First-principles data

HISS predicts that Ti on Si's site near the interface of SiO2 on Si0.75Ge0.25(001) strained to Si (1.3 Å into the amorphous SiO2 from interface 1, at a site bonded to 4 O, Fermi level at the VBM of Si0.75Ge0.25, against hcp Ti and Si) (remark: one site in one model; a hybrid's energy for a metal is a doubtful reference; not checked against measurements) has an E^f (q = 0) of -0.71 eV.
rev-vdW-DF2 predicts that Al(dmap)I adsorbed on Al/Cu-terminated θ-CuAl2(101) (dmap: 1-dimethylamino-2-propoxide) (remark: this method missed its lab check) has an energy of formation with respect to Al(s), CH4(g), H2O(g), NH3(g), HI(g) and H2(g) of 0.32 eV.
rev-vdW-DF2 predicts that CH3CH2O adsorbed on Ir(111) precovered with 7.8 Cl per nm² (1.03 nm² cell) (remark: this method missed its lab check on clean surfaces; the layer rearranges into a higher form than its reference, and a lower one may exist; the search may have missed a lower arrangement of the layer) has a ΔE_form with CH4, H2O and H2 gases as the energy reference of 2.10 eV and a change in E_ads with respect to the pristine surface (positive = less strongly bound) of 0.62 eV.
DFT-HSE06 predicts that Mo on Al's site near the interface of amorphous Al2O3 on amorphous InGaZnO4 (0.6 Å into the amorphous Al2O3 from interface 2, at a site bonded to 4 O, Fermi level at the VBM of amorphous InGaZnO4, against bcc Mo and fcc Al) (remark: one site in one model; includes a wider rearrangement of the stack; not converged with the cell's size; a hybrid's energy for a metal is a doubtful reference; not checked against measurements) has an E^f (q = +2) of -0.92 eV.